First-principles data

PbSnO3 (Pnma) was studied in PW91 (remark: doubtful: it includes the strain energy of another functional's geometry), where its enthalpy of formation equals -1.40 eV per atom. Within SevenNet-l3i5 (machine-learned potential), tetragonal Ba2ScTaO6 (P4/mmm) is found to have an enthalpy of formation of -3.13 eV per atom. Within SevenNet-l3i5 (machine-learned potential), GaNi3 (Pm-3m) is found to have an enthalpy of formation of -0.31 eV per atom. NbPtS4 (P-3m1) was studied in DFT-LDA, where its enthalpy of formation equals -0.86 eV per atom. Within DFT (PBEsol), TaNb2Co3 (P4/mmm) (spins ferromagnetic) is found to have an enthalpy of formation of -0.05 eV per atom. Within SCAN, trigonal Si2CGe (P3m1) (remark: doubtful: it includes the strain energy of another functional's geometry) is found to have an enthalpy of formation of 0.38 eV per atom. Within DFT-LDA, hexagonal TaWS4 (P-6m2) (remark: doubtful: it includes the strain energy of another functional's geometry) is found to have an enthalpy of formation of -1.10 eV per atom. trigonal InAl3B2N6 (P3m1) was studied in rev-vdW-DF2, where its enthalpy of formation equals -0.83 eV per atom. rhombohedral Fe2Pt3 (R-3m) (FM) was studied in r2SCAN+rVV10 (remark: doubtful: it includes the strain energy of another functional's geometry), where its enthalpy of formation equals 0.00 eV per atom. tetragonal Eu2CoSi2O7 (P-421m) was studied in PBE+U, where its enthalpy of formation equals -3.06 eV per atom. trigonal Al3B5As8 (P3m1) was studied in PBE+D4 (remark: doubtful: it includes the strain energy of another functional's geometry), where its enthalpy of formation equals 0.23 eV per atom. hexagonal AlB7N8 (P-6m2) was studied in PET-OMAD-S (machine-learned potential) (remark: doubtful: it includes the strain energy of another functional's geometry), where its enthalpy of formation equals -0.90 eV per atom. Within r2SCAN+D3(BJ), rhombohedral Cd2Ge2N3Cl3 (R3) (remark: doubtful: it includes the strain energy of another functional's geometry) is found to have an enthalpy of formation of -0.35 eV per atom. Within PW91, Ga8P5As2Sb (R3m) is found to have an enthalpy of formation of -0.34 eV per atom. orthorhombic LiNiGeO4 (Cmcm) was studied in PBE+U, where its enthalpy of formation equals -1.74 eV per atom. Ta2GeSn (P3m1) was studied in DFT (r2SCAN) (remark: doubtful: it includes the strain energy of another functional's geometry), where its enthalpy of formation equals 0.45 eV per atom. hexagonal FeSbS2Te2 (P-6m2) was studied in rev-vdW-DF2, where its enthalpy of formation equals -0.04 eV per atom. Within DFT (PBEsol), cubic Co2ReGa (Fm-3m) is found to have an enthalpy of formation of 0.07 eV per atom. orthorhombic NbZr3C2Ge2 (Cmm2) was studied in DFT (r2SCAN), where its enthalpy of formation equals -0.18 eV per atom. Within DFT (PBEsol), TaVCo6 (P-6m2) is found to have an enthalpy of formation of -0.22 eV per atom. La2Ag17 (R-3m) was studied in rev-vdW-DF2 (remark: doubtful: it includes the strain energy of another functional's geometry), where its enthalpy of formation equals -0.09 eV per atom. hexagonal HfSi2 (hafnium disilicide) (P6/mmm) was studied in SCAN (remark: doubtful: it includes the strain energy of another functional's geometry), where its enthalpy of formation equals -0.07 eV per atom. Sr2Ca2Sb2O (Imm2) was studied in DFT (PBE), where its enthalpy of formation equals -1.69 eV per atom. monoclinic TiSnNbS6 (Cm) was studied in DFT (r2SCAN) (remark: doubtful: it includes the strain energy of another functional's geometry), where its enthalpy of formation equals -1.02 eV per atom.